r2SCAN+U run on NiO (P-3m1) finished: calculated density = 6.76 g/cc, E_compound − E_competing phases = 17 meV/atom [expt.: NiO (bunsenite, Fm-3m): density 6.898 g/cm³]
DFT-r2SCAN run on Sr5 Tl3 (No. 140) finished: volume per atom = 39.4 Å³ per atom